We ran r2SCAN on Al7As6Sb (I-4m2) and found that its electron effective mass is 0.35 m_e.